## monoclinic Ag3 Cd2 O6 Pu1 (space group C2/m)
r2SCAN results
E_form: -1.36 eV atom⁻¹

## orthorhombic Co3 Pt1 V2 (space group Cmmm)
r2SCAN results
PDOS(E_F) of vanadium 3d orbitals per eV per atom of V: 0.81
PDOS(E_F) of cobalt 3d orbitals per eV per atom of Co: 0.55
PDOS(E_F) of platinum 5d orbitals per eV per atom of Pt: 0.31